formula  system  method  result
the second intermediate in the aqueous cleavage of the Si-O bond of SiF3-OTi(OH)3 (a cluster model of a silicate of Ti) by water  3 further explicit waters, in pure water, associative path; at this point: adduct  ωB97M-V/SMD//B3LYP-D4  WBI of the Si–O bond to the leaving group 0.52; net atomic charge of the silicon centre from intrinsic atomic orbitals 2.01 e; IAO-derived partial atomic charge on the O being displaced -0.84 e
the second transition state in the aqueous cleavage of the Si-O bond of Si(CH3)2(OH)-OSi(OH)3 (a cluster model of a low-k organosilicate) by F⁻ with NH4⁺  3 further explicit waters, etchant at 1 mol/L, its parts already together, associative path; at this point: Si-O breaks and H transfer  ωB97M-V/SMD//B3LYP-D4  WBI of the Si–O bond to the leaving group 0.18; net atomic charge of the silicon centre from intrinsic atomic orbitals 1.74 e; IAO-derived partial atomic charge on the O being displaced -1.05 e
first intermediate in the aqueous cleavage of the Si-O bond of Si(OH)2F-OH by water (helped by H3PO4)  3 further explicit waters, etchant at 1 mol/L, associative path; at this point: adduct  ωB97M-V/SMD//B3LYP-D4  WBI of the Si–O bond to the leaving group 0.73; net atomic charge of the silicon centre from intrinsic atomic orbitals 1.94 e; IAO-derived partial atomic charge on the O being displaced -0.92 e
second intermediate state on the reaction path for Si–O bond rupture by H3PO4 in water-solvated SiF3-OSi(OH)3 (cluster model for SiO2)  no further explicit waters, etchant at 1 mol/L, associative path; at this point: adduct  ωB97M-V/SMD//B3LYP-D4  WBI of the Si–O bond to the leaving group 0.34; net atomic charge of the silicon centre from intrinsic atomic orbitals 2.08 e; IAO-derived partial atomic charge on the O being displaced -0.83 e
initial intermediate of aqueous acid hydrolysis with H3O⁺ of the Si-O bond in Si(OH)2F-OSi(OH)3, a cluster model for SiO2  1 further explicit water, etchant at 1 mol/L, associative path; at this point: adduct  ωB97M-V/SMD//B3LYP-D4  WBI of the Si–O bond to the leaving group 0.69; net atomic charge of the silicon centre from intrinsic atomic orbitals 1.97 e; IAO-derived partial atomic charge on the O being displaced -1.02 e
the first transition state in the aqueous cleavage of the Si-O bond of Si(CH3)(OH)2-OSiH3 (a cluster model of a low-k organosilicate) by HF  4 further explicit waters, etchant at 1 mol/L, associative path; at this point: Si-F forms  ωB97M-V/SMD//B3LYP-D4  WBI of the Si–O bond to the leaving group 0.63; net atomic charge of the silicon centre from intrinsic atomic orbitals 1.81 e; IAO-derived partial atomic charge on the O being displaced -1.04 e; Wiberg bond index (WBI) for the incipient Si–F bond 0.21
third transition state in the aqueous cleavage of the Si-O bond of Si(OH)F2-OSiH3 (a cluster model of SiO2) by water  2 further explicit waters, in pure water, associative path; at this point: Si-O breaks  ωB97M-V/SMD//B3LYP-D4  WBI of the Si–O bond to the leaving group 0.21; net atomic charge of the silicon centre from intrinsic atomic orbitals 2.00 e; IAO-derived partial atomic charge on the O being displaced -0.86 e
third intermediate in the aqueous cleavage of the Si-O bond of SiF3-OHf(OH)3 (a cluster model of a silicate of Hf) by HF with H3O⁺  3 further explicit waters, etchant at 1 mol/L, its parts already together, associative path; at this point: adduct  ωB97M-V/SMD//B3LYP-D4  WBI of the Si–O bond to the leaving group 0.48; net atomic charge of the silicon centre from intrinsic atomic orbitals 1.99 e; IAO-derived partial atomic charge on the O being displaced -0.82 e
second intermediate state on the reaction path for Si–O bond rupture by H3PO4 in water-solvated SiF3-OSiH3 (cluster model for SiO2)  no further explicit waters, etchant at 1 mol/L, associative path; at this point: adduct  ωB97M-V/SMD//B3LYP-D4  WBI of the Si–O bond to the leaving group 0.41; net atomic charge of the silicon centre from intrinsic atomic orbitals 2.06 e; IAO-derived partial atomic charge on the O being displaced -0.84 e
TS1 for Si–O bond cleavage in Si(OSiH3)2(OH)-OH (SiO2 cluster model) by aqueous H2PO4⁻  3 further explicit waters, etchant at 1 mol/L, associative path; at this point: Si-O forms  ωB97M-V/SMD//B3LYP-D4  WBI of the Si–O bond to the leaving group 0.77; net atomic charge of the silicon centre from intrinsic atomic orbitals 1.88 e; IAO-derived partial atomic charge on the O being displaced -0.93 e; Wiberg bond index (WBI) for the incipient Si–O bond 0.27
second intermediate in the aqueous cleavage of the Si-O bond of Si(OH)2-O in the ring Si(OH)2O(SiH2O)4 (a cluster model of SiO2) by H3PO4 with H3O⁺  3 further explicit waters, etchant at 1 mol/L, its parts already together, associative path; at this point: adduct  ωB97M-V/SMD//B3LYP-D4  WBI of the Si–O bond to the leaving group 0.37; net atomic charge of the silicon centre from intrinsic atomic orbitals 1.88 e; IAO-derived partial atomic charge on the O being displaced -0.85 e
the first intermediate in the aqueous cleavage of the Si-O bond of Si(OSiH3)F2-OSiH3 (a cluster model of SiO2) by HF2⁻  2 further explicit waters, etchant at 1 mol/L, associative path; at this point: adduct  ωB97M-V/SMD//B3LYP-D4  WBI of the Si–O bond to the leaving group 0.66; net atomic charge of the silicon centre from intrinsic atomic orbitals 1.99 e; IAO-derived partial atomic charge on the O being displaced -1.01 e
TS1 (Si(OH)2F-OSiH3 + HF, Si–O cleavage, SiO2 cluster model, aq.)  2 further explicit waters, etchant at 1 mol/L, associative path; at this point: Si-F forms and 2 H transfers  ωB97M-V/SMD//B3LYP-D4  WBI of the Si–O bond to the leaving group 0.73; net atomic charge of the silicon centre from intrinsic atomic orbitals 1.97 e; IAO-derived partial atomic charge on the O being displaced -1.02 e; Wiberg bond index (WBI) for the incipient Si–F bond 0.19
first intermediate in the aqueous cleavage of the Si-O bond of Si(OH)F2-OH by water  3 further explicit waters, in pure water, associative path; at this point: adduct  ωB97M-V/SMD//B3LYP-D4  WBI of the Si–O bond to the leaving group 0.73; net atomic charge of the silicon centre from intrinsic atomic orbitals 1.98 e; IAO-derived partial atomic charge on the O being displaced -0.92 e